α-cristobalite SiO2(101) with 4.9 F per nm², etch step (*O)2SiF2 + HF(g) + H2O(g) → (*O)SiF3 + *OH + H2O(g) (HF breaking the Si-O back bond, with H2O as the proton's relay; once the site has reacted with 1 HF), 1.63 nm² cell
functional: HSE06-D3(BJ)//r²SCAN+rVV10
remark: not checked against measurements
co-adsorption energy of both molecules before reaction (negative if bound): -0.80 eV
reaction energy from the separated reactants to the separated products: -0.13 eV
energy of reaction at the most favorable site found, from isolated reactants to desorbed products: -0.41 eV
energy of the adsorbed product state with respect to the separated reactants: -0.58 eV